Crystal & Space group & Case & Theory & Remark & E$_b$ (positive if bound) [eV] \\
\hline
cubic rhodium metal & #225 & substitutional-interstitial Ru-O pair (Ru on the Rh site), 108-site supercell, pair distance 1.91 Å, no shared host neighbors, O coordinated to 3 Rh & r2SCAN meta-GGA & not checked against measurements & 0.140 \\